DFT results

monoclinic YNi [P21/m] was studied in LAK, where its density of states within about 0.4 eV of the Fermi level equals 0.716 states/eV per atom.